Simulation summary

Within MACE-MPA-0 (machine-learned potential), tetragonal La2Mg3Ba (space group P4/mmm, tetragonal) is found to have a mean atomic volume of 34.0 Å^3/atom.

2H-tungsten disulphide (uniaxial [1-100] strain of +2%) was studied in TASK, where its calculated lowest direct band-gap energy E_dir equals 1.890 eV. In experiments on unstrained WS2 (P63/mmc), the smallest direct gap is 1.98 eV (300 K, A exciton transition energy, exciton binding not added).